{"formula": "HfAg", "sg": "P4/nmm, no. 129", "xc": "hybrid DFT (HSE06)", "a-axis length [Å]": 3.438, "c-axis lattice parameter [Å]": 6.637}
{"formula": "β-Ti3Au", "sg": "Pm-3n", "xc": "DFT (r2SCAN)", "a-axis length [Å]": 5.088, "experimental value": "a = 5.096 Å (A15, X-ray diffraction)"}